zinc-blende InP (F-43m), Ga on P's site, charge +3, spin 1/2, about Cs symmetry, nucleus: P with 4 In at 2.54 to 2.56 Å, 7.23 Å from the atom with the most spin, mean of 2 alike by HSE06 hybrid DFT (remark: this charge is never the stable one; the isotropic part lacks core polarization) -> A_iso(³¹P) 19.2 MHz, axial hyperfine parameter b of phosphorus-31 (with A∥ = a + 2b) 5.94 MHz